{"formula": "atomic Cl adsorbed on Co/Si-terminated CoSi(100) precovered with 1.9 (EtCp) per nm²", "case": "cell cross-section 1.56 nm^2", "xc": "optB88-vdW//rev-vdW-DF2", "remark": "the same calculation in rev-vdW-DF2 missed its lab check on clean surfaces; the clean surface's cell may differ in width", "change in adsorption energy relative to the clean surface (positive = weaker binding) [eV]": -0.19}
{"formula": "MoCl5 on the (321) surface of molybdenum precovered with 7.2 CO species per nm²", "case": "cell cross-section 1.11 nm^2", "xc": "r2SCAN+rVV10//rev-vdW-DF2", "remark": "the same calculation in rev-vdW-DF2 missed its lab check on clean surfaces; the layer rearranges into a higher form than its reference, and a lower one may exist; it may split as it lands; an adsorbed state may be short-lived", "change in adsorption energy relative to the clean surface (positive = weaker binding) [eV]": 3.08}
{"formula": "Ru(dmpd)2 adsorbed on Ru(0001) precovered with 7.5 NH per nm²", "case": "1.59 nm² cell, dmpd: 2,4-dimethylpentadienyl", "xc": "RPBE//rev-vdW-DF2", "remark": "the same calculation in rev-vdW-DF2 missed its lab check on clean surfaces; the layer has a lower arrangement that the search missed; it binds differently on the clean surface", "change in adsorption energy relative to the clean surface (positive = weaker binding) [eV]": 0.42}
{"formula": "CH2OH on acac-precovered Ir(111) (1.9 acac/nm²)", "case": "1.61 nm² cell, acac: acetylacetonate", "xc": "optB88-vdW//rev-vdW-DF2", "remark": "the same calculation in rev-vdW-DF2 missed its lab check on clean surfaces; the clean surface's cell may differ in width", "change in adsorption energy relative to the clean surface (positive = weaker binding) [eV]": -0.07}
{"formula": "HF* on F-precovered Rh(111), 9.9 F nm⁻²", "case": "cell cross-section 1.01 nm^2", "xc": "rev-vdW-DF2", "remark": "this method missed its lab check on clean surfaces; an adsorbed state may be short-lived; it binds differently on the clean surface", "change in adsorption energy relative to the clean surface (positive = weaker binding) [eV]": -0.55}